DFT results

1. InGaZnO4 (amorphous, quench rate = 270 K/ps), Zn atom (neighbours O at 1.99, 2.00 and 2.17 Å; H at 1.73 Å; nearest metal Zn at 2.72 Å; 1.73 Å from the defect) at an O vacancy holding one H (charge -1; as H on metal; the missing O was bonded to 2 In and 2 Zn; nearest metals Zn at 1.8 Å, In at 2.1 Å, Zn at 2.1 Å, In at 2.4 Å and Ga at 3.3 Å): HSE06 on r2SCAN geometries (remark: such values missed their lab check; a learned potential made the glass; it may ionize in a larger cell; metals trap two of the electrons, and in HSE06 such forms are almost never as stable as charge +1) C_Q (e²qQ/h) of ⁶⁷Zn 18.8 MHz, electric field gradient asymmetry parameter 0.64